{"formula": "Cs2NaInBr6", "sg": "Fm-3m", "xc": "r²SCAN", "cell parameter a [angstrom]": 11.17, "crystal density [g/cm3]": 4.204, "mean nearest-neighbor separation [angstrom]": 2.961}
{"formula": "SnSi2", "sg": "I-4m2", "case": "+1% biaxial strain in the (001) plane", "xc": "r²SCAN", "cell parameter a [angstrom]": 4.149, "cell parameter along the c axis [angstrom]": 17.37, "crystal density [g/cm3]": 3.886, "mean nearest-neighbor separation [angstrom]": 2.504, "shortest bond length from Si to its first coordination sphere [angstrom]": 2.431, "longest center-to-vertex distance in the Si coordination polyhedron [angstrom]": 2.586}